Computed values

[DFT-r2SCAN] V3AgO8 [P-3m1]: electron density-of-states effective mass = 2.4 m_e, effective density of states in the conduction band at 300 K = 9.5e+19 cm⁻³, energy offset of the second conduction band from the first = 0.00 eV, mh = 9.6 m_e, hole density-of-states effective mass = 17 m_e, 300 K effective density of valence-band states NV = 1.8e+21 cm⁻³
[DFT-r2SCAN] NpSrRb2O4 [P2/m]: electron density-of-states effective mass = 16 m_e, effective density of states in the conduction band at 300 K = 1.6e+21 cm⁻³, E(next same-spin CB) − E(lowest CB) = 0.07 eV, energy of the opposite-spin conduction band minimum above the CBM = 0.40 eV, mh = 10 m_e, hole density-of-states effective mass = 5.8 m_e
[DFT-r2SCAN] ScYSe3 [Pnma]: electron density-of-states effective mass = 2.2 m_e, effective density of states in the conduction band at 300 K = 8.2e+19 cm⁻³, energy offset of the second conduction band from the first = 0.00 eV, mh = 0.52 m_e, hole density-of-states effective mass = 0.70 m_e, 300 K effective density of valence-band states NV = 1.5e+19 cm⁻³
[r2SCAN+rVV10] C30H30Er2N2O16 [P-1]: electron density-of-states effective mass = 12 m_e, effective density of states in the conduction band at 300 K = 1e+21 cm⁻³, energy offset of the second conduction band from the first = 0.07 eV, mh = 15 m_e, hole density-of-states effective mass = 11 m_e, 300 K effective density of valence-band states NV = 9.2e+20 cm⁻³
[r2SCAN+rVV10] TlAgThSe3 [Cmcm]: electron density-of-states effective mass = 0.83 m_e, effective density of states in the conduction band at 300 K = 1.9e+19 cm⁻³, energy offset of the second conduction band from the first = 0.19 eV, mh = 1.6 m_e, hole density-of-states effective mass = 2.5 m_e, 300 K effective density of valence-band states NV = 9.8e+19 cm⁻³
[DFT-r2SCAN] MoHf3Ca3N8 [R-3m]: electron density-of-states effective mass = 0.40 m_e, effective density of states in the conduction band at 300 K = 6.3e+18 cm⁻³, energy offset of the second conduction band from the first = 0.37 eV, mh = 0.51 m_e, hole density-of-states effective mass = 0.98 m_e, 300 K effective density of valence-band states NV = 2.4e+19 cm⁻³
[r2SCAN+U] Ni4Li3O8 [C2/m]: electron density-of-states effective mass = 3.5 m_e, effective density of states in the conduction band at 300 K = 1.7e+20 cm⁻³, E(next same-spin CB) − E(lowest CB) = 0.09 eV, energy of the opposite-spin conduction band minimum above the CBM = 0.40 eV, mh = 1.5 m_e, hole density-of-states effective mass = 1.8 m_e
[DFT-r2SCAN] Hg4AgF10 [C2/m]: electron density-of-states effective mass = 4.6 m_e, effective density of states in the conduction band at 300 K = 2.5e+20 cm⁻³, E(next same-spin CB) − E(lowest CB) = 0.23 eV, mh = 4.4 m_e, hole density-of-states effective mass = 7.2 m_e, 300 K effective density of valence-band states NV = 4.9e+20 cm⁻³
[r2SCAN+rVV10] AlMg2AgSe4 [I-42m]: electron density-of-states effective mass = 0.19 m_e, effective density of states in the conduction band at 300 K = 2.2e+18 cm⁻³, energy offset of the second conduction band from the first = 0.71 eV, mh = 2.5 m_e, hole density-of-states effective mass = 5.9 m_e, 300 K effective density of valence-band states NV = 3.6e+20 cm⁻³
[DFT-r2SCAN] MgTl2RbF5 [Immm]: electron density-of-states effective mass = 1.3 m_e, effective density of states in the conduction band at 300 K = 3.8e+19 cm⁻³, energy offset of the second conduction band from the first = 0.07 eV, mh = 4.3 m_e, hole density-of-states effective mass = 7.8 m_e, 300 K effective density of valence-band states NV = 5.4e+20 cm⁻³
[DFT-r2SCAN] strontium zinc oxysulfide (SrZnOS) [P212121]: electron density-of-states effective mass = 0.30 m_e, effective density of states in the conduction band at 300 K = 4.1e+18 cm⁻³, energy offset of the second conduction band from the first = 1.45 eV, mh = 1.8 m_e, hole density-of-states effective mass = 2.8 m_e, 300 K effective density of valence-band states NV = 1.2e+20 cm⁻³
[r2SCAN+U] NaLi2UCl6 [R3]: electron density-of-states effective mass = 19 m_e, effective density of states in the conduction band at 300 K = 2.2e+21 cm⁻³, E(next same-spin CB) − E(lowest CB) = 0.00 eV, energy of the opposite-spin conduction band minimum above the CBM = 0.59 eV, hole density-of-states effective mass = 34 m_e, 300 K effective density of valence-band states NV = 5e+21 cm⁻³
[r2SCAN+rVV10] C5H11IN2OS [P-1]: electron density-of-states effective mass = 6.8 m_e, effective density of states in the conduction band at 300 K = 4.5e+20 cm⁻³, energy offset of the second conduction band from the first = 0.19 eV, mh = 7.6 m_e, hole density-of-states effective mass = 8.2 m_e, 300 K effective density of valence-band states NV = 5.9e+20 cm⁻³
[DFT-r2SCAN] YPtSb [F-43m]: electron density-of-states effective mass = 0.064 m_e, effective density of states in the conduction band at 300 K = 4.1e+17 cm⁻³, energy offset of the second conduction band from the first = 1.09 eV, mh = 0.24 m_e, hole density-of-states effective mass = 0.78 m_e, 300 K effective density of valence-band states NV = 1.7e+19 cm⁻³
[r2SCAN+U+rVV10] FeCuI2Br2 [P1]: electron density-of-states effective mass = 6.5 m_e, effective density of states in the conduction band at 300 K = 4.2e+20 cm⁻³, E(next same-spin CB) − E(lowest CB) = 0.10 eV, mh = 4.4 m_e, hole density-of-states effective mass = 4.6 m_e, 300 K effective density of valence-band states NV = 2.5e+20 cm⁻³
[DFT-r2SCAN] Ga2Y4O9 [Pbcn]: electron density-of-states effective mass = 0.41 m_e, effective density of states in the conduction band at 300 K = 6.5e+18 cm⁻³, energy offset of the second conduction band from the first = 1.01 eV, mh = 2.9 m_e, hole density-of-states effective mass = 6.8 m_e, 300 K effective density of valence-band states NV = 4.4e+20 cm⁻³
[r2SCAN+rVV10] In2PrTlI6 [R3]: electron density-of-states effective mass = 4.6 m_e, effective density of states in the conduction band at 300 K = 2.5e+20 cm⁻³, energy offset of the second conduction band from the first = 0.05 eV, mh = 1.2 m_e, hole density-of-states effective mass = 1.3 m_e, 300 K effective density of valence-band states NV = 3.9e+19 cm⁻³
[r2SCAN+rVV10] C22H12MnO8 [P-1]: electron density-of-states effective mass = 4.1 m_e, effective density of states in the conduction band at 300 K = 2.1e+20 cm⁻³, E(next same-spin CB) − E(lowest CB) = 0.01 eV, hole density-of-states effective mass = 16 m_e, 300 K effective density of valence-band states NV = 1.6e+21 cm⁻³, ΔE to next VB (same spin) = 0.32 eV
[r2SCAN+rVV10] C10H5BrO3 [P-1]: electron density-of-states effective mass = 5.9 m_e, effective density of states in the conduction band at 300 K = 3.6e+20 cm⁻³, energy offset of the second conduction band from the first = 0.05 eV, mh = 7.9 m_e, hole density-of-states effective mass = 6.7 m_e, 300 K effective density of valence-band states NV = 4.4e+20 cm⁻³
[DFT-r2SCAN] Ag2HgO4 [I41/a]: electron density-of-states effective mass = 4.1 m_e, effective density of states in the conduction band at 300 K = 2.1e+20 cm⁻³, energy offset of the second conduction band from the first = 0.62 eV, mh = 4.1 m_e, hole density-of-states effective mass = 12 m_e, 300 K effective density of valence-band states NV = 1e+21 cm⁻³
[r2SCAN+rVV10] RuCsS2 [C2/m]: electron density-of-states effective mass = 7.5 m_e, effective density of states in the conduction band at 300 K = 5.1e+20 cm⁻³, E(next same-spin CB) − E(lowest CB) = 0.44 eV, mh = 3.6 m_e, hole density-of-states effective mass = 7.3 m_e, 300 K effective density of valence-band states NV = 4.9e+20 cm⁻³
[r2SCAN+rVV10] VHSeS [R3m]: electron density-of-states effective mass = 3.2 m_e, effective density of states in the conduction band at 300 K = 1.4e+20 cm⁻³, energy offset of the second conduction band from the first = 0.52 eV, mh = 1.4 m_e, hole density-of-states effective mass = 2.6 m_e, 300 K effective density of valence-band states NV = 1.1e+20 cm⁻³
[r2SCAN+rVV10] LuHI2 [P63/mmc]: electron density-of-states effective mass = 3.1 m_e, effective density of states in the conduction band at 300 K = 1.4e+20 cm⁻³, energy offset of the second conduction band from the first = 0.48 eV, mh = 0.94 m_e, hole density-of-states effective mass = 1.6 m_e, 300 K effective density of valence-band states NV = 5.1e+19 cm⁻³
[DFT-r2SCAN] AgSiF5 [C2/c]: electron density-of-states effective mass = 0.64 m_e, effective density of states in the conduction band at 300 K = 1.3e+19 cm⁻³, energy offset of the second conduction band from the first = 2.82 eV, hole density-of-states effective mass = 32 m_e, 300 K effective density of valence-band states NV = 4.6e+21 cm⁻³, ΔE(VB1–VB2) = 0.00 eV
[r2SCAN+rVV10] Sm2LaRb3S6 [C2/m]: electron density-of-states effective mass = 1.4 m_e, effective density of states in the conduction band at 300 K = 4e+19 cm⁻³, energy offset of the second conduction band from the first = 0.34 eV, mh = 1.1 m_e, hole density-of-states effective mass = 2.0 m_e, 300 K effective density of valence-band states NV = 7.3e+19 cm⁻³
[DFT-r2SCAN] LiPu(HF2)2F2 [P21/c]: electron density-of-states effective mass = 14 m_e, effective density of states in the conduction band at 300 K = 1.4e+21 cm⁻³, E(next same-spin CB) − E(lowest CB) = 0.00 eV, energy of the opposite-spin conduction band minimum above the CBM = 1.61 eV, hole density-of-states effective mass = 27 m_e, 300 K effective density of valence-band states NV = 3.5e+21 cm⁻³
[r2SCAN+rVV10] mercury sulfide (HgS) [I-43m]: electron density-of-states effective mass = 0.075 m_e, effective density of states in the conduction band at 300 K = 5.1e+17 cm⁻³, energy offset of the second conduction band from the first = 3.17 eV, mh = 1.3 m_e, hole density-of-states effective mass = 2.4 m_e, 300 K effective density of valence-band states NV = 9.6e+19 cm⁻³
[r2SCAN+U] Fe7Mg2O12 [C2/c]: electron density-of-states effective mass = 4.2 m_e, effective density of states in the conduction band at 300 K = 2.1e+20 cm⁻³, E(next same-spin CB) − E(lowest CB) = 0.00 eV, energy of the opposite-spin conduction band minimum above the CBM = 0.39 eV, mh = 4.8 m_e, hole density-of-states effective mass = 4.0 m_e
[DFT-r2SCAN] TiCe8S17 [C2/m]: electron density-of-states effective mass = 21 m_e, effective density of states in the conduction band at 300 K = 2.3e+21 cm⁻³, E(next same-spin CB) − E(lowest CB) = 0.09 eV, hole density-of-states effective mass = 18 m_e, 300 K effective density of valence-band states NV = 1.9e+21 cm⁻³, ΔE to next VB (same spin) = 0.29 eV
[DFT-r2SCAN] MgLaON [Pmc21]: electron density-of-states effective mass = 0.44 m_e, effective density of states in the conduction band at 300 K = 7.2e+18 cm⁻³, energy offset of the second conduction band from the first = 1.67 eV, mh = 1.1 m_e, hole density-of-states effective mass = 4.1 m_e, 300 K effective density of valence-band states NV = 2.1e+20 cm⁻³
[r2SCAN+U] RbCrF4 [C2/c]: electron density-of-states effective mass = 3.4 m_e, effective density of states in the conduction band at 300 K = 1.6e+20 cm⁻³, E(next same-spin CB) − E(lowest CB) = 0.92 eV, ΔE to next VB (same spin) = 0.00 eV
[r2SCAN+rVV10] CeCl3·7H2O [P-1]: electron density-of-states effective mass = 23 m_e, effective density of states in the conduction band at 300 K = 2.7e+21 cm⁻³, E(next same-spin CB) − E(lowest CB) = 0.02 eV, energy of the opposite-spin conduction band minimum above the CBM = 0.87 eV, hole density-of-states effective mass = 27 m_e, 300 K effective density of valence-band states NV = 3.4e+21 cm⁻³